formula; system; theory; remark; unit-cell dimension a [angstrom]; cell parameter along the b axis [angstrom]; c-axis lattice constant [angstrom]; cell volume per formula unit [Å3]
Mg/F co-substituted anatase TiO2 with 1 Mg on the Ti sublattice and 2 F on the O sublattice per 16 f.u.; stress-free C2 structure, lowest-energy arrangement identified, parent anatase axes, a ≤ b; LDA; not checked against measurements; 3.749; 3.749; 9.481; 33.30